GGA-PBEsol gives AgPSe (Pnma) a K0 of 58 GPa. HSE predicts that a neutral Ca-on-La antisite in CaLa2Cu2Al7 (C2/m) (36-atom cell, from the pure elements) (remark: doubtful: it includes the strain energy of another functional's geometry) has an E_f of 0.70 eV. MACE-MPA-0 (machine-learned potential) predicts that MnNb5 (P4/mmm, #123) has a V/N of 17.0 Å3/atom. HSEsol gives IrSr2O3(100) (Immm, #71) (d_slab = 3.6 Å) a WF of 1.94 eV. LDA gives the point defect Li(i)^× in Sn4VS5Se5 (P3m1, #156) (supercell of 45 atoms) a density of electronic states g(E) within roughly 0.4 eV on either side of the Fermi level of 0.324 states/eV per atom and a spin polarization near EF of 47.44 %. HSE gives a neutral Mo interstitial in Ta2Nb2MoP5 (P-6m2) (30-atom cell) a density of electronic states g(E) within roughly 0.4 eV on either side of the Fermi level of 0.326 states/eV per atom. GGA-PBEsol gives Al3In5Ba2 (P-4m2, #115) a density of electronic states g(E) within roughly 0.4 eV on either side of the Fermi level of 0.292 states/eV per atom. r²SCAN predicts that the point defect In(Sb)^× in In2Au4Sb (P21/m, #11) (supercell of 28 atoms) has a density of electronic states g(E) within roughly 0.4 eV on either side of the Fermi level of 0.367 states/eV per atom.